Task: estimate the LDA result for the (010) surface of PbSnSTe in P21/m (8.6 Å film) (remark: doubtful: it includes the strain energy of another functional's geometry).
Answer: surface energy 0.34 J/m²

Task: estimate the r²SCAN+D3(BJ)-ATM result for the (010) facet of LuYO₄ in No. 8 (3.6 Å slab).
Answer: surface energy 1.50 J/m²

Task: estimate the SevenNet-l3i5 (machine-learned potential) result for the (010) facet of Hf₂O in No. 58 (8.5 Å slab).
Answer: surface energy 1.21 J/m²

Task: estimate the MACE-MPA-0 (machine-learned potential) result for the (112̄0) facet of HfNi₂As₂ in No. 164 (7.9 Å slab).
Answer: surface energy 1.20 J/m²